formula, symmetry, system, method, result
alpha-Al2O3, R-3c, "Be on Al's site, charge +1, spin 1, about C1 symmetry", hybrid DFT (HSE06), net spin on all the Al atoms -0.04 electrons; net spin on all the Be atoms 0.00 electrons; net spin on all the O atoms 2.04 electrons
2H-AlN, -, "Pt substitutional on Al (PtAl), net charge +1, S = 1 spin state, roughly trigonal (C_3v)", r2SCAN on HSE06 geometries, net spin on all the Al atoms 0.10 electrons; net spin on all the N atoms 1.02 electrons; net spin on all the Pt atoms 0.88 electrons